DFT results

When SmFeC2 [Amm2] is calculated with r2SCAN (remark: metallic, and in good metals electrons carry most of the heat), the B/G ratio is 1.59, the P-wave velocity VP is 6.10 km s⁻¹, the shear-wave speed cs is 3.56 km s⁻¹, the average sound velocity is 3.95 km s⁻¹, the θD is 499 K and the minimum phonon thermal conductivity is 1.3 W/mK.